DFT results

At the r2SCAN level, triclinic Na3LiTeO5 in P-1 shows an energy separation between the two highest valence bands of 0.00 eV.
According to r2SCAN+rVV10, orthorhombic SrLaCuSe3 in Cmcm has an energy separation between the two highest valence bands of 0.00 eV.
At the r2SCAN level, Ti2ON2 in P1 shows an energy separation between the two highest valence bands of 0.07 eV.
At the r2SCAN+rVV10 level, monoclinic C6H5FN2O4 in Pc shows an energy separation between the two highest valence bands of 0.00 eV.
According to r2SCAN, tetragonal CaAg2ZrF8 in I-4 has an energy separation between the two highest valence bands of 0.22 eV.
At the r2SCAN+rVV10 level, rhombohedral BiSiTe3 in R-3 shows an energy separation between the two highest valence bands of 0.77 eV.
At the r2SCAN level, Ca4SiN4 in P-1 shows an energy separation between the two highest valence bands of 0.06 eV.
At the r2SCAN level, K4TiO4 in P-1 shows an energy separation between the two highest valence bands of 0.00 eV.
According to r2SCAN+rVV10, triclinic C11H24N2O4 in P1 has an energy separation between the two highest valence bands of 0.05 eV.
At the r2SCAN+rVV10 level, C9H12Cl2N4 in P-1 shows an energy separation between the two highest valence bands of 0.03 eV.
According to r2SCAN+rVV10, NaAg3HfSe4 in P-43m has an energy separation between the two highest valence bands of 0.00 eV.
At the r2SCAN+rVV10 level, orthorhombic Ba2InSbS5 in Cmc21 shows an energy separation between the two highest valence bands of 0.30 eV.
According to r2SCAN+rVV10, monoclinic Ca3HoSb3 in Cc has an energy separation between the two highest valence bands of 0.00 eV.
At the r2SCAN level, trigonal Cs2PtHgH6 in P-3m1 shows an energy separation between the two highest valence bands of 0.39 eV.
At the r2SCAN+rVV10 level, monoclinic C18H12F2O6 in P21/c shows an energy separation between the two highest valence bands of 0.00 eV.
According to r2SCAN, trigonal Rb2In4O7 in P-31m has an energy separation between the two highest valence bands of 0.00 eV.
According to r2SCAN+rVV10, monoclinic CsNaCuAs in P21/m has an energy separation between the two highest valence bands of 0.03 eV.
According to r2SCAN+rVV10, rhombohedral indium(II) sulfide in R3m has an energy separation between the two highest valence bands of 1.33 eV.
At the r2SCAN+rVV10 level, monoclinic C13H13N3O in Pc shows an energy separation between the two highest valence bands of 0.00 eV.
According to r2SCAN+rVV10, tetragonal Fr2RbTaTe4 in I-42m has an energy separation between the two highest valence bands of 0.00 eV.
At the r2SCAN+rVV10 level, NiAs-type MgTe in P63/mmc shows an energy separation between the two highest valence bands of 0.02 eV.
At the r2SCAN level, rhombohedral lithium orthotellurate in R-3 shows an energy separation between the two highest valence bands of 0.03 eV.
According to r2SCAN, CsRb3Mg2Sn2 in Pm has an energy separation between the two highest valence bands of 0.19 eV.
According to r2SCAN+rVV10, cubic baria in Pm-3n has an energy separation between the two highest valence bands of 0.89 eV.
At the r2SCAN+rVV10 level, trigonal K3AtBr2 in P-3m1 shows an energy separation between the two highest valence bands of 0.00 eV.
At the r2SCAN level, tetragonal magnesium germanium nitride in I-42d shows an energy separation between the two highest valence bands of 0.08 eV.
At the r2SCAN level, rhombohedral barium carbodiimide in R-3m shows an energy separation between the two highest valence bands of 0.00 eV.
According to r2SCAN+rVV10, rhombohedral TlScIn2Br6 in R-3 has an energy separation between the two highest valence bands of 0.03 eV.
At the r2SCAN+rVV10 level, monoclinic Cs2CePr2Se6 in C2/m shows an energy separation between the two highest valence bands of 0.00 eV.
At the r2SCAN level, Sr2P2O7 in Pnma shows an energy separation between the two highest valence bands of 0.00 eV.
At the r2SCAN level, monoclinic Cs4MgCdPb2 in C2/m shows an energy separation between the two highest valence bands of 0.12 eV.
According to r2SCAN, CsRbUO4 in I4mm has an energy separation between the two highest valence bands of 0.26 eV.